First-principles data

crystal, symmetry, system, method, remark, result
hexagonal BaPt3Cu2, P6/mmm, -, MACE-MPA-0 (machine-learned potential), -, bulk modulus 115 GPa
monoclinic strontium dioxide (SrO2), C2/c, under biaxial strain of -1.5% in the (001) plane, r2SCAN meta-GGA, -, longest distance from O to its first shell of neighbours 1.500 Å; strain normal to the (001) plane 1.236 %
orthorhombic TaNi2, Cmmm, at the lattice parameters of TaRh2, r2SCAN meta-GGA, -, mean distance to the nearest neighbour 2.688 Å; mean distance from the Ni site to its 12 nearest neighbours 2.761 Å
tetragonal In4GaP4As, I-4m2, at 1 GPa, HISS, -, theoretical smallest direct gap 1.800 eV
tetragonal Sc6Au4AlIn, I4/mmm, -, PET-OMat-S (machine-learned potential), -, shear modulus (Hill average) 32.61 GPa; Young's modulus (Hill average) 87.05 GPa; elastic constant C11 147.4 GPa; elastic constant C12 41.96 GPa; elastic constant C13 76.83 GPa; elastic constant C33 105.0 GPa
monoclinic InGaAlVAs4, Pm, -, HSE06 hybrid DFT, -, theoretical band gap 1.20 eV
orthorhombic NbCrMo, Imma, -, HSE06 hybrid DFT, -, volume 15.2 Å³ per atom
orthorhombic InScAl3Sb5, Imm2, -, r2SCAN meta-GGA, -, formation energy -0.31 eV per atom
orthorhombic GeSi5, Imm2, uniaxial [001] strain of +1%, sX-LDA, -, theoretical band gap 0.72 eV
tetragonal HfIr2In, I4/mmm, -, BLYP, -, formation energy -0.64 eV per atom
MoCu3, Pmmn, -, HSE06 hybrid DFT, -, formation energy 0.49 eV per atom
tetragonal ScY3Ag2, P4/mmm, -, DFT (PBEsol), without LO-TO splitting, highest zone-center phonon 175 cm⁻¹